crystal & space group & experiment & method & formation energy [eV/atom] \\
\hline
platinum ditelluride & P6$_{3}$/mmc, #194 & PtTe2 (P-3m1): formation enthalpy -14 kcal/mol, or -0.202 eV/atom (298 K) & r2SCAN+rVV10 & -0.4 \\
LiThAsTe & R3m & - & r2SCAN+rVV10 & -1.3 \\
Hg2MoSe2 & P-3m1 & - & HSEsol & -0.5 \\
monoclinic MnCoCuF6 & C2/c & - & r2SCAN+U & -2.3 \\
NaMg$_{2}$InTe$_{4}$ & Pmn2$_{1}$, #31 & - & r2SCAN+rVV10 & -0.9 \\
O3-NaRhO$_{2}$ & R$\bar{3}$m, #166 & - & r2SCAN+rVV10 & -1.4 \\
TlLaTe$_{4}$ & P4/nbm, #125 & - & r2SCAN+rVV10 & -0.9 \\
Mn7O8 & P-42m & - & r2SCAN+U & -1.8 \\
Co3P & I-4 & - & r²SCAN & -0.3 \\
Y$_{3}$Au$_{4}$Ge$_{4}$ & Immm, #71 & - & r²SCAN & -0.7 \\
TiW & Fd$\bar{3}$m, #227 & - & r²SCAN & 0.0 \\
RbHg3 & R-3m & - & r²SCAN & -0.2 \\
Li$_{6}$Cu$_{3}$Ga & P$\bar{6}$m2, #187 & - & PBE & 0.0 \\
GdCo$_{2}$Be$_{2}$ & I4/mmm, #139 & - & r²SCAN & 0.0 \\
cubic UNi$_{2}$Sn & - & - & r²SCAN & -0.3 \\
perovskite strontium hafnium sulfide & - & - & r2SCAN+D3 & -2.1 \\